DFT results

[r2SCAN meta-GGA] B-substituted wurtzite GaN (8.33% cation-site substitution), (0001) film at +2% biaxial strain, one quasi-random Ga44B4N48 cell, uniform polarization reversal through the layered hexagonal structure: spontaneous polarization (half the charge switched along c) = 130.6 μC/cm²
[rev-vdW-DF2] reaction AlH2(acac)* → AlH(acac)* + H* on Al/Co-terminated CoAl(110), acac: acetylacetonate (remark: this method puts whole depositions too far uphill): reaction energy (each species adsorbed separately) = -0.09 eV
[HSE06 on r²SCAN geometries] melt-quenched amorphous InGaZnO4 (quench rate 270 K/ps), O atom (bonded to 1 In and 3 Zn at 1.90 to 2.27 Å), defect-free, quenched sample 3 (remark: such values missed their lab check; a learned potential made the glass): quadrupole coupling C_Q of ¹⁷O = 1.43 MHz
[ωB97M-V//ωB97X-D3(BJ)] reaction RuOCl⁺(g) → RuO⁺(g) + Cl(g) (remark: not checked against measurements; a ground state's spin is unsure): dissociation energy at 0 K = 2.96 eV
[HSE06 ΔSCF on r²SCAN+rVV10 geometries] bare Si0.5Ge0.5(100) in the p(2×2) buckled-dimer reconstruction, O atom (bonded to C, and to Si of the surface) of intact adsorbed acetic acid, coverage 0.82 per nm² (remark: one random arrangement of the alloy; less sure, as electrons probably drifted into a level that the hole pulls down): core-level O 1s binding energy (from the vacuum level of the adsorbate-free surface, calibrated to one measured line) = 538.73 eV
[LAK on r²SCAN geometries] amorphous-phase Ga2O3, O atom (bonded to 3 Ga; 2.68 Å from the defect) at interstitial H (charge +1; as a hydroxyl; nearest metals Ga at 2.4 Å, Ga at 2.5 Å, Ga at 2.7 Å, Ga at 3.1 Å and Ga at 3.3 Å) (remark: such values missed their lab check; a learned potential made the glass; includes a lasting rearrangement of the glass): quadrupole coupling C_Q of ¹⁷O = 5.59 MHz
[DD-PBE0] O-site Cl dopant in amorphous InGaZnO (In/Ga/Zn = 2/2/1), at an O site originally bonded to Ga at 1.83 Å, Ga at 1.87 Å, In at 2.19 Å, Fermi level at the conduction band minimum, against ½Cl2 and ½O2 (remark: a learned potential made the glass; not checked against measurements; one site in one model): formation energy (charge +1) = 3.48 eV, formation energy (charge -1) = 3.23 eV
[r²SCAN molecular dynamics] bare Pt(111), one impact of a neutral 6.8 eV Xe atom, incident at 45° from the normal, on a line that passes 1.84 Å from Pt at the top and 1.91 Å from Pt at the top, slab at 0 K (remark: one trajectory, not a mean): greatest depth of the Xe (below the host's highest atom, negative above it) = -1.83 Å, closest approach of the projectile to any Pt atom = 2.29 Å, greatest recoil energy of any of the slab's Pt atoms = 0.72 eV
[LC-ωPBE-D3(BJ)/SMD//B3LYP-D4 with no outer waters] the aqueous conversion of [TiO(H3SiO4)(OH)2]⁻ (tetrahedral, singlet, ligand bound by 1 O, protonated at O ×3) to [Ti(H3SiO4)(OH)4(H2O)]⁻ (octahedral, singlet, ligand bound by 1 O, protonated at O ×3), balanced by liquid water; ligand, in any protonation state: silicate (remark: not checked against measurements): standard Gibbs energy change at 25 °C = 39.1 kJ/mol
[LAK on r²SCAN geometries] amorphous indium gallium oxide with an atomic In:Ga ratio of 1:5, O atom (neighbours Ga at 1.84 Å (which has 3 O), Ga at 1.88 Å (4 O), In at 2.20 Å (5 O); 2.05 Å from the defect) at an O vacancy (charge +1; the missing O was bonded to 1 In and 2 Ga; nearest metals Ga at 1.5 Å, Ga at 2.0 Å, In at 2.5 Å, Ga at 3.3 Å and Ga at 3.6 Å) (remark: not checked against measurements; a learned potential made the glass; this form is never the stable one in HSE06): isotropic ¹⁷O hyperfine coupling = -62.7 MHz, principal ¹⁷O hyperfine value (smallest in size) = -47.6 MHz, principal ¹⁷O hyperfine value (middle in size) = -48.5 MHz, principal ¹⁷O hyperfine value (largest in size) = -92.1 MHz
[HSE06 (partly with r²SCAN force constants) + T-matrix and Boltzmann transport] rock salt MgO, arsenic interstitial, charge +3, no free-carrier scattering, 1e20 defects/cm³ (remark: the same calculation in r2SCAN missed its lab check on dopants that give free carriers; the defect's scattering is probably a little low): mean phonon-defect scattering rate (2 THz) = 37 ns⁻¹, mean phonon-defect scattering rate (3 THz) = 230 ns⁻¹, mean phonon-defect scattering rate (4 THz) = 460 ns⁻¹, mean phonon-defect scattering rate (6 THz) = 390 ns⁻¹, mean phonon-defect scattering rate (8 THz) = 310 ns⁻¹, mean phonon-defect scattering rate (12 THz) = 370 ns⁻¹
[r²SCAN on HSE06 geometries] wurtzite AlN (space group No. 186), silicon-for-nitrogen substitution, charge +2, spin 3/2, about C3v symmetry, nucleus: Al with 4 N at 1.86 to 2.11 Å, 1 Si at 2.42 Å and 3 Al at 2.61 Å, 2.42 Å from the atom with the most spin: quadrupole coupling eQVzz/h of ²⁷Al = 11.4 MHz, net spin on the atom (in its Voronoi cell) = 0.067 electrons